PbTi2SnO6 (P4/mmm) was studied in DFT (PBEsol), where its cell volume per atom equals 12 Å³ per atom. Within PET-OMat-S (machine-learned potential), Ge2Bi2Te5 (Cm) is found to have a cell volume per atom of 34 Å³ per atom. RbKAl2F8 (Cmmm) was studied in r2SCAN+rVV10, where its cell volume per atom equals 13 Å³ per atom. Within PBE+D3, MgHgS2 (R3m) (-2.4% uniaxial strain along [11-20]) is found to have a cell volume per atom of 24 Å³ per atom. Within PET-OMat-S (machine-learned potential), Pb4C3Ge (Amm2) (+1% [001] uniaxial strain) is found to have a cell volume per atom of 23 Å³ per atom. Within SevenNet-0+D3(BJ) (machine-learned potential), Mg2CdSnO4 (Pm) (pressure: 2 GPa) is found to have a cell volume per atom of 12 Å³ per atom. tetragonal Nb4N3 (+3% biaxial strain parallel to (001)) was studied in MACE-MPA-0 (machine-learned potential), where its cell volume per atom equals 13 Å³ per atom. RuNiGe2 (Pmn21) (-2% biaxial strain parallel to (010)) was studied in PET-OMat-S+D3(BJ) (machine-learned potential), where its cell volume per atom equals 14 Å³ per atom. Within DFT (PBEsol), ordered PdGe0.5Si0.5 (P21) (-0.8% biaxial strain parallel to (001)) is found to have a cell volume per atom of 15 Å³ per atom. Within DFT (PBEsol), InAl2P2As (Imm2) is found to have a cell volume per atom of 23 Å³ per atom. GaAlO3 (Cm) (+1% biaxial strain parallel to (100)) was studied in DFT (PBEsol), where its cell volume per atom equals 10 Å³ per atom. Zr2GeSiS2 (P-4m2) (+0.8% biaxial strain parallel to (001)) was studied in LAK, where its cell volume per atom equals 18 Å³ per atom.